Calculated properties

## clean (110) surface of tungsten, surface W atom (bonded to H and 10 W; level with the adsorbate-free surface's top heavy atom; one of 2 alike) beside reacted HCl (split into Cl (on W) and H (on W)), areal coverage of 0.88 per square nanometer
PBEsol ΔSCF on r²SCAN+rVV10 geometries results
remark: its lab check passed, but had no case like this; other products may be lower
Fermi-referenced W 4f7/2 XPS binding energy calibrated to a single measured peak: 31.19 eV
W 4f7/2 core-level shift with respect to the substrate line: -0.20 eV